Calculations on a (111) film of Cu (about 10 Å thick, with Ni for the outermost Cu) with DFT-r2SCAN (remark: doubtful) yield a spin polarisation in the vicinity of the Fermi level of -57.41 % and a largest on-site spin moment of 0.799 μB.
With DFT-r2SCAN, we obtain for the (110) face of ScTaFeCo (P4mm, no. 99) (6.5 Å thick film) (remark: doubtful) a spin polarisation in the vicinity of the Fermi level of -19.53 %.
With DFT-PBE, we obtain for the (10-10) face of NiAs-type vanadium monophosphide (10.9 Å thick film) a spin polarisation in the vicinity of the Fermi level of 7.30 %.
With DFT-PBEsol, we obtain for V substituting for Cr in CrMnSb2 (Pnnm) (25% V) (remark: doubtful: the average over energy may be far from the value at the Fermi level itself, and can even change the other way) a spin polarisation in the vicinity of the Fermi level of 2.73 %.
With DFT-PBEsol, we obtain for a (111) surface slab of Ni3Ga (approx. thickness 8 Å, Ge instead of the outermost Ga) a spin polarisation in the vicinity of the Fermi level of -36.23 %.
Calculations on a neutral native vanadium interstitial in WVS4 (P-6m2, no. 187) (simulation box of 24 atoms) with DFT (LDA) yield a spin polarisation in the vicinity of the Fermi level of 3.70 %, a total magnetization of the cell of 1.921 μB and a largest on-site spin moment of 1.857 μB.
Calculations on a two-dimensional structure of Ni2Ga2S4Br3Cl with DFT-r2SCAN (remark: doubtful) yield a spin polarisation in the vicinity of the Fermi level of 35.05 %.
With DFT-r2SCAN, we obtain for the (111) face of L12 MnPt3 (Pm-3m, no. 221) (4.5 Å thick film) a spin polarisation in the vicinity of the Fermi level of -6.78 % and a largest on-site spin moment of 4.273 μB.
Calculations on the (110) surface of L10 CoPt (P4/mmm) (5.6 Å film) with DFT-PBE (remark: doubtful) yield a spin polarisation in the vicinity of the Fermi level of -69.62 %.
With DFT-PBE, we obtain for the (111) face of Co3Cu (Pm-3m, no. 221) (4.1 Å thick film) (remark: doubtful) a spin polarisation in the vicinity of the Fermi level of -58.86 %.
With DFT-PBE, we obtain for a neutral O interstitial in Fe (I4/mmm) (32-atom cell) a spin polarisation in the vicinity of the Fermi level of 3.28 %, a total magnetization of the cell of 3.999 μB and a largest on-site spin moment of 1.755 μB.
Calculations on the (110) face of PdNiAu2 (P4/mmm, no. 123) (8.3 Å thick film) with DFT-PBE yield a spin polarisation in the vicinity of the Fermi level of -68.61 % and a largest on-site spin moment of 0.658 μB.
With DFT-PBE, we obtain for the (111) face of awaruite (FeNi3) (4.0 Å thick film) (remark: doubtful) a spin polarisation in the vicinity of the Fermi level of -67.77 %.
With DFT-PBE, we obtain for the (111) face of L12 PtNi3 (6.3 Å thick film) a spin polarisation in the vicinity of the Fermi level of -75.26 % and a largest on-site spin moment of 0.855 μB.
Calculations on a (110) surface slab of NiFe (t_film ≈ 9 Å, surface ∥ parent {100}_cubic, outermost Fe → Ru) with DFT-PBE yield a spin polarisation in the vicinity of the Fermi level of -3.06 % and a largest on-site spin moment of 2.598 μB.
With PBE+D3(BJ), we obtain for a neutral missing Se atom in WVS2Se2 (P-6m2, no. 187) (simulation box of 24 atoms) a spin polarisation in the vicinity of the Fermi level of -26.83 %, a total magnetization of the cell of 2.807 μB and a largest on-site spin moment of 0.673 μB.
With rev-vdW-DF2, we obtain for a two-dimensional structure of BiCrS2Br2 (Pmm2, no. 25) (1-layer) a spin polarisation in the vicinity of the Fermi level of 99.99 % and a largest on-site spin moment of 2.952 μB.
Calculations on a (101) surface slab of MnFe (t_film ≈ 8 Å, surface ∥ parent {111}_cubic, outermost Mn → Pd) with DFT-PBE (remark: doubtful) yield a spin polarisation in the vicinity of the Fermi level of -19.81 % and a largest on-site spin moment of 2.280 μB.
With DFT-PBEsol, we obtain for hcp cobalt metal a spin polarisation in the vicinity of the Fermi level of -46.92 % and a largest on-site spin moment of 1.580 μB. Experimentally, it has an ordered moment of 1.72 μB (for Co, 0 K, neutron diffraction).
With DFT-r2SCAN, we obtain for Mo substituting for Bi (site 2 of 4) in Bi2Se (P-3m1) (12.5% Mo) a spin polarisation in the vicinity of the Fermi level of 17.26 %.
With DFT-PBEsol, we obtain for Fe substituting for Al (next to 9 Al and 4 Rh) in RhCuAl6 (P4/mmm) (1 in 24) a spin polarisation in the vicinity of the Fermi level of -6.24 %, a total magnetization of the cell of 1.956 μB and a largest on-site spin moment of 1.980 μB.
Calculations on neutral N in an interstitial position in HfCo2 (Fd-3m, no. 227) (simulation box of 24 atoms) with DFT-PBEsol (remark: doubtful) yield a spin polarisation in the vicinity of the Fermi level of -19.39 %, a total magnetization of the cell of 5.042 μB and a largest on-site spin moment of 0.626 μB.
With DFT-PBE, we obtain for the (111) face of L12 Fe3Ga (Pm-3m, no. 221) (6.3 Å thick film) (remark: doubtful) a spin polarisation in the vicinity of the Fermi level of -63.86 %.
Calculations on rutile molybdenum(IV) oxide (P4_2/mnm, no. 136) with DFT-PBEsol yield a spin polarisation in the vicinity of the Fermi level of 31.55 % and a largest on-site spin moment of 1.651 μB.
With DFT-PBE, we obtain for the (010) face of MnFeCo2 (Immm, no. 71) (8.1 Å thick film) a spin polarisation in the vicinity of the Fermi level of -43.77 % and a largest on-site spin moment of 3.390 μB.
Calculations on the (111) surface of L12 PtFe3 (Pm-3m) (8.6 Å film) with DFT-PBEsol yield a spin polarisation in the vicinity of the Fermi level of -78.16 % and a largest on-site spin moment of 2.917 μB.
With DFT-PBE, we obtain for neutral antisite In on the As sublattice in Ni6InAs (P4/mmm, no. 123) (simulation box of 32 atoms) (remark: doubtful) a spin polarisation in the vicinity of the Fermi level of -8.58 % and a total magnetization of the cell of 1.549 μB.
With rVV10, we obtain for a neutral missing Mn atom (site 2 of 2) in MnSb2Se4 (P-1, no. 2) (simulation box of 28 atoms) (remark: not the ground state; doubtful) a spin polarisation in the vicinity of the Fermi level of 84.02 %.
With DFT-PBEsol, we obtain for Fe6AlInC2 (Fm-3m) a spin polarisation in the vicinity of the Fermi level of -41.05 %, a highest Γ-point phonon frequency of the simulation cell of 753.2 1/cm and a ΔE_mix vs. Pm-3m Fe3AlC and Pm-3m Fe3InC of 12.32 meV per atom.
With DFT-PBEsol, we obtain for neutral N in an interstitial position in FeIr3 (Pm-3m, no. 221) (simulation box of 32 atoms) a spin polarisation in the vicinity of the Fermi level of 2.96 %.
With DFT-r2SCAN, we obtain for the (10-10) face of HfFeGe (P-62m, no. 189) (11.2 Å thick film) (remark: doubtful) a spin polarisation in the vicinity of the Fermi level of -33.61 %.
Calculations on the (110) face of Fe2CoNi (P4/mmm, no. 123) (8.2 Å thick film) with DFT (LDA) (remark: doubtful) yield a spin polarisation in the vicinity of the Fermi level of -62.06 %.